Calculated properties

Formula & Space group & Case & Theory & Remark & Result \\
\hline
K$_{2}$AgF$_{5}$ & P4/mmm, no. 123 & - & DFT (r2SCAN) & - & density 3.244 g/cm3; average nearest-neighbour interatomic distance 2.243 Å; lattice parameter a 5.796 Å; cell length c 4.283 Å; average distance from K to its 10 nearest neighbors 2.951 Å \\
HfFeNiSi$_{2}$ & I$\bar{4}$m2, no. 119 & -2.4% uniaxial strain along [001] & DFT-PBEsol & - & lowest zone-centre optic mode frequency (negative when imaginary) 136.5 1/cm \\
SiC$_{3}$O$_{8}$ & C2, no. 5 & - & hybrid DFT (HSE06) & doubtful & direction-averaged hole mass m$_{h}$ (harmonic mean) 2.736 m₀ \\
Mg$_{3}$NiO$_{4}$ & Pm$\bar{3}$m, no. 221 & - & SCAN+rVV10 & - & magnetic moment 0.00 μB per atom \\